| Compound | Space group | Method | Result |
|---|---|---|---|
| SrCa2Sb2 | P-3m1 | r²SCAN+rVV10 | lightest principal electron mass 0.57 m_0; electron effective mass in the heaviest direction 0.98 m_0; energy separation to the next conduction band at the CBM 1.12 eV; minimum interband spacing to the next-higher band over near-edge electron states 0.80 eV; energy of the lowest opposite-spin conduction state above the conduction band minimum 0.00 eV; minimum eigenvalue of the hole effective-mass tensor 0.28 m_0 |
| As4S8Si | #216 | r²SCAN+rVV10 | lightest principal electron mass 0.36 m_0; electron effective mass in the heaviest direction 0.36 m_0; energy separation to the next conduction band at the CBM 1.03 eV; minimum interband spacing to the next-higher band over near-edge electron states 0.93 eV; energy of the lowest opposite-spin conduction state above the conduction band minimum 0.00 eV; minimum eigenvalue of the hole effective-mass tensor 0.64 m_0 |
| CdCu2GeS2Te2 | #5 | a calculation of effective masses (r²SCAN on HSE06's structure, without spin-orbit coupling) | lightest principal electron mass 0.10 m_0; electron effective mass in the heaviest direction 0.13 m_0; electron effective mass for density of states calculations 0.10 m_0; energy separation to the next conduction band at the CBM 1.41 eV; minimum interband spacing to the next-higher band over near-edge electron states 1.32 eV; energy of the lowest opposite-spin conduction state above the conduction band minimum 0.00 eV |
| AsTeY | #62 | r²SCAN | lightest principal electron mass 0.19 m_0; electron effective mass in the heaviest direction 0.26 m_0; electron effective mass for density of states calculations 0.34 m_0; energy separation to the next conduction band at the CBM 0.00 eV; minimum interband spacing to the next-higher band over near-edge electron states 0.00 eV; energy of the lowest opposite-spin conduction state above the conduction band minimum 0.00 eV |
| CdCu2GeSTe3 | #8 | a calculation of effective masses (r²SCAN on HSE06's structure, without spin-orbit coupling) | lightest principal electron mass 0.15 m_0; electron effective mass in the heaviest direction 0.16 m_0; electron effective mass for density of states calculations 0.15 m_0; energy separation to the next conduction band at the CBM 1.45 eV; minimum interband spacing to the next-higher band over near-edge electron states 1.35 eV; energy of the lowest opposite-spin conduction state above the conduction band minimum 0.00 eV |